{"formula": "α-cristobalite SiO2(101) slab bearing 4.9 single silanols (≡Si-OH) per square nanometer of surface", "case": "band of the bend of OH bonded to Si (the highest in wavenumber of 3 such; one mode per cell) at the reacting site before the step Sn-O-H* + HfCl4 → Sn-O-HfCl3* + HCl (earlier: SnCl4 binds at O-H and loses Cl as HCl, then H2O replaces the grafted group's Cl with OH, releasing HCl (three times)), cell area 1.6 nm²", "xc": "rev-vdW-DF2", "remark": "such values missed their lab check in r2SCAN+rVV10", "harmonic normal-mode frequency [cm^-1]": 1083}